Computed values

orthorhombic PtSi (Pnma), Ga substituting for Si, 12.5% Ga / DFT-PBEsol / DOS within ~0.4 eV of EF: 0.220 states/eV per atom
Cu5CoTi6 (Cmm2, no. 35), (010) surface, 12.9 Å thick / r2SCAN+rVV10 / E_vac − EF: 4.4 eV
Ga2Zn4Y (Cmmm, no. 65) / DFT-r2SCAN / cell length a: 4.064 Å / b-axis lattice constant: 14.42 Å / lattice constant c: 4.031 Å / volumetric mass density: 6.886 g cm⁻³ / nearest-neighbor distance averaged over all atoms: 2.579 Å / minimum interatomic distance: 2.429 Å
lithium hexafluorozirconate (Li2ZrF6) (P-31m, no. 162), (10-11) surface, 12.6 Å thick / DFT-HSE06 / surface energy: 0.3 J/m^2
MoNb2S5Se (Cm, no. 8) / rev-vdW-DF2 / DOS within ~0.4 eV of EF: 0.639 states/eV per atom
Ti2Si3C5 (I-4m2), Ta substituting for Ti, 1 in 10 / r2SCAN+D3(BJ) (remark: doubtful) / net spin magnetisation per cell: 0.091 μB / maximum local spin moment: 0.005 μB
Co4Fe3 (R-3m, no. 166) / DFT-r2SCAN / DOS within ~0.4 eV of EF: 0.465 states/eV per atom / spin polarisation in the vicinity of the Fermi level: -48.15 % / maximum local spin moment: 3.053 μB
RhScSi3 (Cmmm, no. 65), platinum substituting for rhodium (Pt(Rh)), x_Pt = 25% / DFT-PBEsol / DOS within ~0.4 eV of EF: 0.391 states/eV per atom
Zn2CuPdBa4 (P-6m2, no. 187), (11-20) surface, 6.7 Å thick / DFT-PBEsol / surface energy: 0.6 J/m^2
GaZn4Au (P4/mmm, no. 123) / DFT-r2SCAN / DOS within ~0.2 eV of EF: 0.219 states/eV per atom
AlV3 (Fm-3m, no. 225), (110) surface, 6.4 Å thick / DFT-PBEsol / DOS within ~0.2 eV of EF: 1.193 states/eV per atom
Ni3CoFe (Cmcm, no. 63) / DFT-PBEsol / average volume per atom: 11 Å³/atom
AlSc3O6 (Cmc21, no. 36) / DD-r2SCANH / theoretical widest DOS gap near the Fermi level EF: 7.083 eV / theoretical energy gap between occupied and unoccupied states: 7.083 eV
Ti2IrRh (Cmcm), (001) surface, 6.4 Å film / DFT-r2SCAN / surface energy: 2.4 J/m^2
AgCuB2C8N8 (F-43m, no. 216) / WC / average electron effective mass: 4.96 m₀
GaInAsSb (P2221, no. 17), (110) surface, 17.3 Å thick / HSE12+SOC / valence band maximum below the vacuum level: 5.0 eV